Computed values

* Hf<sub>13</sub>Re<sub>2</sub>Te<sub>10</sub> (space group P1), close pair: r2SCAN+rVV10 shortest Re–Re distance 2.630 Å
* Fe<sub>9</sub>ReGe<sub>8</sub> (space group Cmmm), close pair: r²SCAN shortest Re–Re distance 2.382 Å
* Nb<sub>8</sub>ReN<sub>9</sub> (space group Cm), close pair: r²SCAN shortest Re–Re distance 3.008 Å
* Nb<sub>11</sub>ReAl<sub>4</sub> (space group Cc), far pair: r²SCAN shortest Re–Re distance 4.803 Å